Formula  Symmetry  Method  Result
Sc3Ag8  C2/m  r2SCAN  average net Bader charge per Sc atom 1.58 e; average net Bader charge per Ag atom -0.59 e
orthorhombic RbLaCdSe3  Cmcm, No. 63  HSE06  calculated E_g (direct) 2.94 eV; calculated electronic band gap E_g with SOC included 2.80 eV; calculated minimum direct band gap with spin-orbit coupling 2.80 eV